Q: What does TASK give for near-interface C_O in a-SiO2/a-InGaZnO4 (model 2) (within non-crystalline InGaZnO4, 3.4 Å from interface no. 2) (remark: one site in one model; a metastable level in HSE06; the glass itself may hold the carrier; includes a wider rearrangement of the stack; the same calculation in HSE06 missed its lab check)?
A: The (+2/+1) charge transition level above the VBM of amorphous InGaZnO4 is 1.77 eV and the (+1/0) charge transition level above the VBM of amorphous InGaZnO4 is 2.00 eV.

Task: estimate the HISS result for missing O atom with N added, near the boundary of amorphous Al2O3 on amorphous InGaZnO4 (within non-crystalline InGaZnO4, 2.4 Å from interface no. 1) (remark: one site in one model; the glass itself may hold the carrier; includes a wider rearrangement of the stack; the same calculation in HSE06 missed its lab check).
Answer: (+5/-1) charge transition level above the VBM of amorphous InGaZnO4 2.71 eV

Task: estimate the HSE06 result for C replacing O, plus added F, near the interface of an amorphous HfO2 layer on amorphous InGaZnO4 (within non-crystalline InGaZnO4, 6.1 Å from interface no. 1) (remark: one site in one model; one charge is only metastable; includes a wider rearrangement of the stack; an unsure charge correction; this method missed its lab check).
Answer: (+5/+4) charge transition level above the VBM of amorphous InGaZnO4 7.52 eV and (+5/+3) charge transition level above the VBM of amorphous InGaZnO4 4.16 eV